Calculated properties

DFT (r2SCAN) gives Si-doped Σ5 (310)[001] symmetric tilt grain boundary of bcc Ta (segregation site: most open Ta, boundary area per solute atom = 1.04 nm²) (remark: this method missed its lab check) a segregation energy from a substitutional site in bulk Ta (negative if bound) of 0.94 eV.